Within r2SCAN, V$_{6}$Pb$_{2}$O [P$\bar{3}$m1, No. 164] (remark: doubtful: it includes the strain energy of another functional's geometry) is found to have a formation energy of -0.34 eV per atom.